Calculated properties

GLLB-SC run on AlB2N3 (space group Cm), under 4.5 GPa pressure (remark: doubtful) finished: hole mass (harmonic mean over directions) = 1.152 m_e